r2SCAN+rVV10 gives Sc3GaO6 [R-3] a mean atomic volume of 11.3 Å^3/atom.

r²SCAN gives AlCo₂Fe₂ [I4/mmm] a mean atomic volume of 11.6 Å^3/atom.